hydrogen at the Σ17 (530) symmetric grain boundary with tilt axis [001] in body-centred cubic molybdenum, interstitial solute, N/A = 3.46 nm⁻² by LAK + Landauer transport (remark: the same calculation in r2SCAN missed its lab check on pure metals' clean boundaries; the solute changed the boundary's structure; may not be converged) → segregation-induced change in GB specific resistance -0.030 fΩ m², resistance-area product 0.907 fΩ m², average probability of electron reflection 51.2 %, specific Landauer conductance (per unit area) 0.5646 ×10¹⁵ S/m²
Si-I, C–H defect pair (C_i–H_i), charge +1, Cs symmetry, local vibrational mode: the 5th highest of 7 by r2SCAN → change in harmonic wavenumber upon deuteration at the defect's H site -38.9 cm⁻¹, H/D wavenumber ratio in the harmonic approximation on deuteration of the defect 1.056, harmonic vibrational frequency shift on substituting ¹³C for the defect's ¹²C -21.4 cm⁻¹
RuOCl2⁻ formation by electron attachment to gas-phase RuOCl3 with loss of a neutral chlorine atom by B2GP-PLYP-D3(BJ)//ωB97X-D3(BJ) (remark: not checked against measurements) → thermochemical threshold at 0 K -0.47 eV
gas-phase dissociative ionization e⁻ + MoOCl(OEt) → MoOCl + OEt⁺ (rearranged) + 2 e⁻ by B2GP-PLYP-D3(BJ)//ωB97X-D3(BJ) (remark: not checked against measurements) → thermochemical threshold at 0 K 10.53 eV